{"formula": "the gas-phase reaction Si(CH3)3(NHSi(CH3)3) + cyclo[NHSiH2NHSiH2] → Si(CH3)3(NHSiH2NHSiH2NHSi(CH3)3)", "case": "second reactant: a molecular model of a silazane ring of two Si; surface modeled: silicon nitride", "xc": "r²SCAN-D4//ωB97X-D3(BJ)", "remark": "not checked against measurements; a structure keeps a stray imaginary mode", "activation enthalpy ΔH‡ at 298 K for the singlet pathway from isolated reactants [kJ mol⁻¹]": 74.1}
{"formula": "MoO2(HCl)N on Mo/N-terminated β-Mo2N(001)", "xc": "rev-vdW-DF2", "remark": "some starts fell apart, so it may be short-lived", "longest molybdenum-oxygen bond length in the adsorbate [Å]": 1.87}
{"formula": "C–C bond scission (C2* → 2 C*) on the Al–Ni-terminated (110) surface of NiAl", "xc": "harmonic transition-state theory on r²SCAN+rVV10//rev-vdW-DF2", "remark": "the same calculation in rev-vdW-DF2 missed its lab check on barriers; a much lower path may exist", "log10 k_fwd (s⁻¹) at 200 °C": -8.0, "log10 k_fwd (s⁻¹) at 300 °C": -4.3, "log10 k_fwd (s⁻¹) at 400 °C": -1.7, "log10 of the reverse rate constant in s⁻¹ at 300 °C, per site at unit coverages": -2.5}
{"formula": "bare Cu(111) slab", "case": "reaction Hhfac → C5HF6O2* + H* (by C-H scission; Hhfac = hexafluoroacetylacetone (enol)), A = 0.88 nm², P = 10 Pa", "xc": "transition-state theory on r²SCAN+rVV10", "remark": "this method missed its lab check on sticking probabilities; with estimated vibrations", "log10 of the pre-exponential factor for the reaction from the adsorbed state in s⁻¹ at 250 °C": 14.1, "log10(k/s⁻¹) from the adsorbed state at 250 °C": 0.1}
{"formula": "isolated Mo adatom on W(110) under 3% biaxial compressive strain", "xc": "r²SCAN+rVV10", "nearest-neighbor W distance at the saddle point of the minimum-barrier hop [Å]": 2.39, "adatom height at the transition state of the easiest hop, relative to the clean surface's outermost atom [Å]": 1.92, "q_Bader at the saddle point of the easiest hop [e]": 0.01, "adatom local spin magnetic moment, magnitude, by Hirshfeld analysis at the saddle of the minimum-barrier hop [Bohr magnetons]": 0.00}
{"formula": "α-cristobalite SiO2(101) with 4.9 single silanols per nm²", "case": "C atom (in C11H24N3Zr; bonded to 3 H and N; one of 6 alike) of reacted ZrCp(NMe2)3 (turned into C11H24N3Zr (with H from the slab, on O)), coverage 0.61 per nm²", "xc": "r²SCAN on r²SCAN+rVV10 geometries", "remark": "other products may be lower", "Bader charge on C in the ground state [e]": 0.35, "final-state partial charge on C from Bader analysis, including the charge of the core hole [e]": -0.79, "number of electrons gained by the adsorbate on core-hole formation from Bader analysis, which overestimates the charge transfer": 0.06, "spread of the C 1s initial-state shifts across like atoms (highest minus lowest) [eV]": 0.67}
{"formula": "bare RuAl(110)", "case": "Al atom (in C2H6Al; bonded to 2 C, and to 2 Ru of the surface) of reacted AlHMe2 (split into C2H6Al (on Ru) and H (on Ru)), coverage 1.00 per nm²", "xc": "r²SCAN on r²SCAN+rVV10 geometries", "remark": "other products may be lower", "Bader charge on Al in the ground state [e]": 1.99, "final-state partial charge on Al from Bader analysis, including the charge of the core hole [e]": 1.09, "number of electrons gained by the adsorbate on core-hole formation from Bader analysis, which overestimates the charge transfer": 1.63}
{"formula": "glassy InGaZnO4", "case": "Zn atom (bonded to 4 O and 1 H; to 5 O without the defect; 1.85 Å from the defect) at an O vacancy holding one H (charge -1; as H on metal; the missing O was bonded to 1 Ga and 2 Zn; nearest metals Zn at 1.9 Å, Ga at 2.0 Å, Zn at 2.1 Å, Ga at 2.6 Å and Zn at 2.9 Å)", "xc": "r2SCAN", "remark": "such values missed their lab check; a learned potential made the glass; metals trap two of the electrons, and in HSE06 such forms are almost never as stable as charge +1; includes a lasting rearrangement of the glass", "C_Q(⁶⁷Zn) [MHz]": 31.6, "asymmetry parameter of the nuclear quadrupole interaction": 0.53}
{"formula": "single W atom on freestanding 1T-TiS2 monolayer with two S vacancies at nearest sites on opposite faces", "case": "transition state for permeation through the layer", "xc": "r²SCAN+rVV10", "distance from the sheet's mid-plane [Å]": 0.45, "electrons lost by W according to Bader charge analysis [e]": 0.51, "shortest W–S interatomic distance [Å]": 2.27, "shortest W–Ti interatomic distance [Å]": 2.52, "deformation energy, E_def, of the 2D sheet [eV]": 1.96}
{"formula": "uncovered Mo(110) surface", "case": "reaction Co(C5H5)(CO)* → Co(C5H5)* + CO* (further dissociation; following CoCp(CO)2 → Co(C5H5)(CO)* + CO*; the grafted Co is bonded to three Mo of the surface), surface cell area 1.12 nm²", "xc": "rev-vdW-DF2//r²SCAN+rVV10", "remark": "not checked against measurements; its electronic state is in doubt", "energy of the products relative to the reactants [eV]": 0.22, "ΔEr to the product at the lowest-energy site found [eV]": 0.18}
{"formula": "H⁻ production by DEA to gas-phase InHFCl with InFCl as the neutral fragment", "xc": "ωB97M-V//ωB97X-D3(BJ)", "remark": "not checked against measurements", "Eth (thermochemical, 0 K) [eV]": 2.15}
{"formula": "amorphous Ga-Zn oxide (Ga:Zn = 1:5)", "case": "O atom (bonded to 4 Zn; 2.77 Å from the defect) at an O vacancy holding one H (charge +1; as H on metal; the missing O was bonded to 1 Ga and 2 Zn; nearest metals Ga at 1.9 Å, Zn at 2.0 Å, Zn at 2.6 Å, Zn at 2.8 Å and Zn at 2.9 Å)", "xc": "HSE06 on r²SCAN geometries", "remark": "such values missed their lab check; a learned potential made the glass; includes a lasting rearrangement of the glass", "¹⁷O quadrupole coupling constant (C_Q) [MHz]": -2.11}
{"formula": "the reaction cyclo[CCHCH2CHCHCHCH2CH]* + O* → cyclo[CCCH2CHCHCHCH2CH]* + OH* on Rh(111)", "xc": "RPBE//rev-vdW-DF2", "remark": "not checked against measurements", "ΔEr (each adsorbed species calculated separately) [eV]": 0.22}
{"formula": "amorphous-state AlF3", "case": "reaction Al* + F* + HCl(g) → AlCl* + HF(g) at a top Al atom (originally bonded to 5 F), surface unit cell of 1.39 nm²", "xc": "ωB97M-V//r²SCAN+rVV10", "remark": "not checked against measurements; one site of one small amorphous model", "reaction energy of ligand uptake [eV]": 0.30}
{"formula": "Ruddlesden-Popper Ba3Hf2O7", "case": "(001) film at 0% biaxial strain, space group I4/mmm, the ideal Ruddlesden-Popper cell's axes a ≤ b", "xc": "r²SCAN+rVV10", "remark": "not checked against measurements", "lattice parameter a [Å]": 4.161, "b [Å]": 4.161, "lattice parameter c [Å]": 21.738, "Vf.u. [Å^3]": 188.14, "mean metal–anion–metal bridging angle between octahedra [degrees]": 179.0}
{"formula": "AlN", "sg": "P6_3mc", "case": "gallium on the aluminum site at the (10-10) inversion domain boundary (IDB*), defect charge of 0", "xc": "PBEsol on r²SCAN geometries", "remark": "not checked against measurements", "segregation energy at the site closest to the fault plane (negative = bound) [eV]": 0.042, "E_seg at the most stable site near the fault, negative for binding [eV]": -0.001}